Computed values

the gas-phase dissociation HfH3⁻ → HfH2 + H⁻ was studied in ωB97M-V//ωB97X-D3(BJ) (remark: not checked against measurements; a ground state's spin is unsure; spin-contaminated), where its fragmentation energy at 0 K equals 2.82 eV.